[r²SCAN] Sb4SeTe5 in C2/m, sheet, 1 layer: ionization potential = 5.01 eV
[LDA] AlInAsN in P3m1: calculated band gap = 0.00 eV
[GGA-PBEsol] AlGaTaSc in Pmm2: lowest optical phonon at the zone centre (negative if imaginary) = 98.20 cm⁻¹
[GGA-PBEsol] chalcopyrite GaCuSe2 (remark: doubtful: the gap is so narrow that the bands may be crossed or inverted): calculated band gap = 0.12 eV [measured: band gap 1.68 eV (chalcopyrite)]